Q: What does r2SCAN on HSE06 geometries give for Cr at the Si position in zinc-blende Si0.5Ge0.5 (F-43m) (an ordered alloy, charge -1, spin 3/2, about C3v symmetry, nucleus: Ge with 3 Si at 2.37 to 2.40 Å and 1 Cr at 2.46 Å, 2.46 Å from the atom with the most spin, mean of 3 alike) (remark: may be spin-contaminated; the isotropic part lacks core polarization)?
A: The isotropic ⁷³Ge hyperfine coupling a is 23.9 MHz and the axial ⁷³Ge hyperfine coupling b (A∥ = a + 2b) is 2.12 MHz.

Task: estimate the r2SCAN on HSE06 geometries result for Al at the Ge position paired with an O monovacancy in quartz-type GeO2 (charge 0, spin 1/2, about C1 symmetry, nucleus: Ge with 3 O at 1.76 to 1.78 Å, with the most spin) (remark: the isotropic part lacks core polarization).
Answer: isotropic ⁷³Ge hyperfine coupling a -628 MHz and axial ⁷³Ge hyperfine coupling b (A∥ = a + 2b) -21.5 MHz

Task: estimate the PBEsol on HSE06 geometries result for Cd on a lattice site in diamond-cubic Ge (at the measured lattice, charge 0, spin 1, about C3v symmetry, nucleus: Ge with 4 Ge at 2.44 to 2.46 Å, 2.44 Å from the atom with the most spin, mean of 6 alike) (remark: probably depends on the cell's size; sensitive to the k-mesh; the isotropic part lacks core polarization).
Answer: isotropic ⁷³Ge hyperfine coupling a -0.57 MHz and axial ⁷³Ge hyperfine coupling b (A∥ = a + 2b) -0.74 MHz

Task: estimate the hybrid DFT (HSE06) result for Ge on Al's site next to a vacancy of N in wurtzite AlN (P63mc) (charge -1, spin 1/2, about Cs symmetry, nucleus: Ge with 3 N at 1.98 to 2.01 Å, part of the defect, 2.86 Å from the atom with the most spin) (remark: this charge is never the stable one; the isotropic part lacks core polarization).
Answer: isotropic ⁷³Ge hyperfine coupling a 29.4 MHz and axial ⁷³Ge hyperfine coupling b (A∥ = a + 2b) -2.80 MHz